{"compound": "CdMg3RbP3", "space_group": "Pmm2", "system": "on the lattice of CsMg3CdP3", "method": "mBEEF", "theoretical smallest direct gap [eV]": 2.042}
{"compound": "InGa4PSb4", "space_group": "I-4", "system": "on the lattice of InAl4PSb4", "method": "r²SCAN0", "theoretical smallest direct gap [eV]": 1.562}
{"compound": "AlSc4AgSe8", "space_group": "P-42m", "system": "+2.4% uniaxial strain along [100]", "method": "DD-r²SCANH", "theoretical smallest direct gap [eV]": 2.921}
{"compound": "C6Al2Cl10N2Se4", "space_group": "P-1", "method": "HSE06+D3(BJ)", "theoretical smallest direct gap [eV]": 1.185}
{"compound": "TaRbP2O8", "space_group": "C2/m", "system": "+1% uniaxial strain along [001]", "method": "DD-RSH-CAM", "theoretical smallest direct gap [eV]": 7.425}
{"compound": "BaSnO3", "space_group": "R-3", "method": "GLLB-SC", "theoretical smallest direct gap [eV]": 5.737, "observed": "BaSnO3 (Pm-3m): smallest direct gap = 3.5 eV (single crystal, onset of direct absorption, approximate, ellipsometry)"}
{"compound": "Al3GaP3As", "space_group": "R3m", "system": "on the lattice of GaAl3P3Sb", "method": "HISS+SOC", "theoretical smallest direct gap [eV]": 2.321, "hole mass (harmonic mean over directions) [m_e]": 0.298}
{"compound": "InScK2O4", "space_group": "P-6m2", "system": "+2% biaxial strain in the (0001) plane", "method": "CAM-B3LYP", "theoretical smallest direct gap [eV]": 6.776}
{"compound": "Hg3MgSTe3", "space_group": "R3m", "method": "MVS", "theoretical smallest direct gap [eV]": 0.639}
{"compound": "AuRb2K3O2Te", "space_group": "P-4m2", "method": "DFT-LDA", "theoretical smallest direct gap [eV]": 1.371}
{"compound": "HfNa2Cs2Se4", "space_group": "C222", "method": "vdW-DF3-opt1", "theoretical smallest direct gap [eV]": 2.611}
{"compound": "C6H4BrNO2", "space_group": "P-1", "system": "at 1.5 GPa", "method": "M08-HX", "theoretical smallest direct gap [eV]": 6.715}